Simulation summary

Compound, Symmetry, System, Theory, Remark, Result, measured
Ca2ZrPtO6, "C2/m, #12", -, GGA-PBEsol, -, hole effective mass (harmonic mean over directions) 2.713 m0, -
ScInGa2O6, "R3, #146", -, GGA-PBEsol, doubtful, hole effective mass (harmonic mean over directions) 1.996 m0, -
HfTiSi4N8, "Pm, #6", -, GGA-PBEsol, -, hole effective mass (harmonic mean over directions) 1.285 m0, -
matlockite-type BaFI, "P4/nmm, #129", -0.75% strain applied along the [110] axis, GGA-PBEsol, doubtful, hole effective mass (harmonic mean over directions) 0.845 m0, -
LaHf2TaO8, "I-4, #82", constrained to the LuHf2TaO8 lattice, r2SCAN meta-GGA, -, hole effective mass (harmonic mean over directions) 2.223 m0, -
α-KBH4, "F-43m, #216", "under uniaxial strain of +2% in the [110] direction, other dimensions fixed", WC, -, hole effective mass (harmonic mean over directions) 1.478 m0; E_strain 0.053 meV per atom; uniaxial tensile stress (negative in compression) 0.535 GPa, -
Rb2Sn2O3, "R-3m, #166", -, AM05, doubtful: the differences between the cells may be largely numerical noise or rounding, hole effective mass (harmonic mean over directions) 0.250 m0, -
CoSbS, "P213, #198", -0.5% strain applied along the [001] axis, DFT-LDA, doubtful, hole effective mass (harmonic mean over directions) 0.541 m0, -
bixbyite In2O3, "Ia-3, #206", -, mBJ, doubtful, hole effective mass (harmonic mean over directions) 6.830 m0, -
Sn2SbVO6, "Amm2, #38", constrained to the Sn2SbNbO6 lattice, LDA+U, doubtful, hole effective mass (harmonic mean over directions) 1.578 m0, -
CaMgTe4, "P21/c, #14", -, GGA-PBE, -, hole effective mass (harmonic mean over directions) 0.537 m0; modulus of rigidity (Hill average) 14.68 GPa; modulus of elasticity (Hill average) 38.41 GPa, -
K2TaNbO6, "P4mm, #99", under biaxial strain of +0.8% in the (001) plane, GGA-PBE, doubtful, hole effective mass (harmonic mean over directions) 1.536 m0, -
MgHgZn2S4, "P3m1, #156", -, GGA-PBEsol, -, hole effective mass (harmonic mean over directions) 0.422 m0, -
3R-GaSe, -, under biaxial strain of -1% in the (0001) plane, optB88-vdW, -, hole effective mass (harmonic mean over directions) 0.206 m0; E_strain 1.416 meV per atom; ⟨σ∥⟩ (tension positive) -0.899 GPa, "GaSe (phase not stated): hole mass 0.5 m_e (density-of-states, approximate value, p-type, Hall constant)"
Cs2CuInCl6, "P-3m1, #164", -, DFT-LDA, doubtful, hole effective mass (harmonic mean over directions) 5.896 m0, -
beta-Cu2HgI4, I-42m, -, GFN1-xTB (tight binding), -, hole effective mass (harmonic mean over directions) 1.343 m0, -
TaNb2VO10, Pm, at 6 GPa, r2SCAN meta-GGA, -, hole effective mass (harmonic mean over directions) 2.164 m0, -
NaLiNb2O6, "R3, #146", -, r2SCAN meta-GGA, -, hole effective mass (harmonic mean over directions) 2.782 m0, -
BaTiS2H2, "Pmm2, #25", constrained to the BaTiSe2H2 lattice, GLLB-SC, -, hole effective mass (harmonic mean over directions) 0.532 m0, -
CdZn2S2Se, "P3m1, #156", under biaxial strain of +1.2% in the (0001) plane, PBE+D3(BJ), -, hole effective mass (harmonic mean over directions) 0.347 m0, -
Cs4HgCdTe2, R-3m, -1% biaxial strain in the (0001) plane, GGA-PBE, doubtful, hole effective mass (harmonic mean over directions) 0.823 m0, -
LiNbCl6, "R-3, #148", -2.4% strain applied along the [0001] axis, DFT-LDA, -, hole effective mass (harmonic mean over directions) 0.854 m0, -
ordered Zr0.5Ti0.5O2, "P-4m2, #115", -, TPSS, doubtful, hole effective mass (harmonic mean over directions) 1.165 m0, -
CdMgC2S6, R-3, -, GGA-PBE, -, hole effective mass (harmonic mean over directions) 1.153 m0, -
calcite-type ZnCO3, -, -, GGA-PBEsol, -, hole effective mass (harmonic mean over directions) 1.721 m0, -
ordered InSe0.5S0.5, "Pmn21, #31", -, DFT-LDA, -, hole effective mass (harmonic mean over directions) 0.588 m0, -
Pb2HfTiO6, "P4mm, #99", -, GGA-PBEsol, -, hole effective mass (harmonic mean over directions) 0.512 m0, -
cubic LaAlO3, Pm-3m, -3% uniaxial strain along [110], GGA-PBE, doubtful, hole effective mass (harmonic mean over directions) 0.928 m0, -
WMo3SeTe7, "P3m1, #156", under biaxial strain of -1.5% in the (0001) plane, r2SCAN+rVV10, doubtful, hole effective mass (harmonic mean over directions) 1.841 m0, -
AgTaS3, R3c, -, GGA-PBEsol, -, hole effective mass (harmonic mean over directions) 1.017 m0; modulus of rigidity (Hill average) 16.97 GPa; modulus of elasticity (Hill average) 47.80 GPa; C11 126.4 GPa; C12 86.10 GPa, -
YInGa2O6, "R3, #146", -, GGA-PBEsol, doubtful, hole effective mass (harmonic mean over directions) 3.402 m0, -
RbCl, "Pm-3m, #221", "+1% equibiaxial strain in (110), other strain components zero", GGA-PBE, doubtful, hole effective mass (harmonic mean over directions) 1.486 m0, -